Computed values

* Ge at the Σ11 (113)[1-10] symmetric tilt grain boundary in bcc Mo, most stable site, one solute atom per 0.99 nm²: DFT-r2SCAN d_min(Ge-Mo) at the Ge solute 2.52 Å, Bader charge of the germanium solute -0.73 e, Voronoi cell volume of the Ge solute 14.6 Å³